Computed values

Li2TiGeO5 (Pmn21) by r2SCAN → density 3.68 g/cm^3, decomposition energy (negative if stable) 1 meV atom⁻¹, cohesive energy E_c 5.41 eV per atom
Na6P2O5S3 (P1) by r2SCAN+rVV10 → density 2.41 g/cm^3, cohesive energy E_c 4.22 eV per atom
CuHg2S2I (Cmc2_1) by r2SCAN → density 6.86 g/cm^3, decomposition energy (negative if stable) 24 meV atom⁻¹, cohesive energy E_c 2.26 eV per atom; vs expt.: CuHg2S2I (orthorhombic): density 6.89 g/cm³ (calculated from X-ray cell)
Cs2TlAlF6 (cesium thallium aluminum fluoride) (Fm-3m) by r2SCAN → density 5.49 g/cm^3, decomposition energy (negative if stable) -25 meV atom⁻¹, cohesive energy E_c 4.44 eV per atom
perovskite magnesium metagermanate (Pnma) by r2SCAN → density 5.25 g/cm^3, decomposition energy (negative if stable) 100 meV atom⁻¹, cohesive energy E_c 5.07 eV per atom; vs expt.: MgGeO3 (ilmenite, R-3): density 4.97 g/cm³
Cs2RbAlCl6 (Fm-3m) by r2SCAN → density 3.08 g/cm^3, decomposition energy (negative if stable) 22 meV atom⁻¹, cohesive energy E_c 3.48 eV per atom
LiBeN (Pnma) by r2SCAN+rVV10 → density 1.92 g/cm^3, cohesive energy E_c 4.39 eV per atom
Be2B3P7O24 (P2) by r2SCAN+rVV10 → density 2.73 g/cm^3, decomposition energy (negative if stable) 40 meV atom⁻¹, cohesive energy E_c 5.82 eV per atom
sodium hydrosulfide (NaSH) (R3m) by r2SCAN+rVV10 → density 1.89 g/cm^3, decomposition energy (negative if stable) -94 meV atom⁻¹, cohesive energy E_c 3.00 eV per atom; vs expt.: NaSH (R-3m): density 1.79 g/cm³ (298 K)
TaO2(OH)·H2O (Pc) by r2SCAN+rVV10 → density 5.81 g/cm^3, cohesive energy E_c 5.27 eV per atom
monoclinic indium germanate by r2SCAN → density 5.66 g/cm^3, decomposition energy (negative if stable) -5 meV atom⁻¹, cohesive energy E_c 4.79 eV per atom
molybdenum trioxide (MoO3) (R3c) by r2SCAN → density 4.44 g/cm^3, decomposition energy (negative if stable) 14 meV atom⁻¹, cohesive energy E_c 5.59 eV per atom; vs expt.: MoO3 (Pnma): density 4.7 g/cm³ (298 K); MoO3 (orthorhombic, Pnma): cohesive energy 2136 kJ/mol (atomization energy at 0 K)